Calculated properties

crystal	space group	theory	wavenumber of the lowest-lying optical phonon at the Brillouin zone centre (negative if imaginary) [1/cm]
NbBiBa2O6	Pmm2, no. 25	MACE-MPA-0 (machine-learned potential)	-190.1